- SmMgPd [P-62m]: r²SCAN ħΩ_p 3.3 eV, root-mean-square Fermi velocity 0.34 ×10⁶ m/s, logarithmic average phonon frequency ω_log 9.5 meV, Allen–Dynes root-mean-square phonon frequency ω2 12 meV, λ⟨(ħω)²⟩ 85 meV², phonon energy ħω where cumulative λ(ω) reaches λ/2 9.8 meV